Simulation summary

crystal, space group, case, functional, remark, result
hexagonal MoPd7, P-6m2, -, SevenNet-l3i5 (machine-learned potential), -, volume 15.4 Å³ per atom
dhcp aluminium, P6_3/mmc, "+2.25% biaxial strain in the (0001) plane, other dimensions held", EAM (force field), without LO-TO splitting, top optical phonon 301 cm⁻¹
Si, Pm-3m, started as R-3m, r2SCAN, doubtful: it includes the strain energy of another functional's geometry, energy relative to the Pm-3m structure 2.02 meV/atom
rhombohedral NbSi4C5, R3m, -, GFN1-xTB (tight binding), -, density of states within about 0.2 eV of the Fermi level 0.486 states/eV per atom
NiTlTe, C2/m, -, HSE06, -, energy of formation -0.21 eV per atom
tetragonal CrAu6In, P4/mmm, spins alternating (001) planes, r2SCAN, -, volume 17.8 Å³ per atom
monoclinic C16H6S6, C2/c, at 3 GPa, HSE06+D3(BJ), -, calculated smallest direct gap 2.189 eV; hole mass (harmonic mean over directions) 0.926 m_e
trigonal ScHf3C2S2, P3m1, -, r2SCAN, -, volume 14.9 Å³ per atom